Crystal & Space group & Case & Functional & Length of each of the 2 shortest H–Si contacts, counting neighbors of H and of its unrelaxed position [Å] & Spring constant for stretching between hydrogen and each of the 2 closest silicon atoms adjacent to it or to its initial position [eV/Å²] & H–Si distance (3rd to 4th nearest Si among the neighbors of H and of its initial site) [Å] & Longitudinal spring constant between hydrogen and its 3rd through 4th nearest silicon atoms among the neighbors of its relaxed and initial positions [eV/Å²] \\
\hline
3C-SiC & F$\bar{4}$3m & H incorporated on the C sublattice, charge state +1, H relaxed off-center, resembling an interstitial–vacancy pair & r2SCAN meta-GGA & 1.64 & 1.7 & 2.65 & 0.8 \\